Simulation summary

Compound  Space group  Case  Method  Remark  Result
hexagonal InB2  P6/mmm  -  LDA  -  near-Fermi-level density of states (DOS, window half-width ≈ 0.4 eV) 0.266 states/eV per atom; modulus of rigidity (Hill average) 57.36 GPa; E_Hill 149.8 GPa; second-order elastic constant C11 355.6 GPa; second-order elastic constant C12 83.76 GPa; second-order elastic constant C13 82.48 GPa
wurtzite GeC  P63mc  -  r2SCAN+D3(BJ)  -  volume per atom 12.0 Å3/atom
MoFe3  Cmcm  -  r2SCAN  doubtful  a-axis lattice constant 5.916 Å; lattice constant b 8.292 Å; lattice constant c 4.117 Å; ρ_calc 8.666 g/cc; average nearest-neighbor distance 2.508 Å; average distance from Mo to its 14 nearest neighbors 2.720 Å
orthorhombic PtMg2Ba  Cmcm  -  r2SCAN  doubtful: it includes the strain energy of another functional's geometry  ΔHf -0.62 eV per atom
silicon(IV) sulfide (SiS2)  -  sheet, 2L, θ = 0°, S aligned over a deeper S atom  r2SCAN+D3(BJ)  -  calculated minimum direct band gap 2.370 eV
3R-copper(I) aluminate  -  -  MS2  -  onset of the high-absorption region (α ≥ 10/μm) 2.500 eV; optical reflectivity at a wavelength of 589 nm 22.62 %; real part of the complex refractive index at 589 nm 2.814; optical extinction coefficient at a wavelength of 589 nm 0.000; real part of the complex refractive index at 193 nm 1.620; optical extinction coefficient at a wavelength of 193 nm 0.786
Au4In4BiSb  P-3m1  1 + 1 superlattice  r2SCAN  -  near-Fermi-level density of states (DOS, window half-width ≈ 0.4 eV) 0.395 states/eV per atom
Sc2ZnS  Cmcm  -  r2SCAN  -  ΔHf -1.25 eV per atom
MgZnPb2Bi4  P4/mmm  1 + 1 superlattice  r2SCAN  -  near-Fermi-level density of states (DOS, window half-width ≈ 0.4 eV) 0.471 states/eV per atom
tetragonal GaZnNi2Pd2Hf2  P-4m2  SL with (m, n) = (1, 1)  r2SCAN  doubtful: the k-mesh, or the interpolation on it, may be too coarse  a-axis lattice constant 4.395 Å; lattice constant c 6.172 Å
SiGeS4  P-3m1  1 + 1 superlattice  SCAN  doubtful: it includes the strain energy of another functional's geometry  ΔHf -0.45 eV per atom
LiSeAsS  Pm  -  LDA  -  ΔHf -0.67 eV per atom